Compound & System & Functional & Remark & Adsorption energy E$_{ads}$ (negative = bound) [eV] \\
\hline
Al(C2H5)3 adsorbed on Al-terminated θ-CuAl2(001) precovered with 1.1 acac per nm² & 1.83 nm² cell, acac: acetylacetonate & r2SCAN+rVV10//rev-vdW-DF2 & the same calculation in rev-vdW-DF2 missed its lab check on clean surfaces; the surface itself rearranges; it may split as it lands & -1.58 \\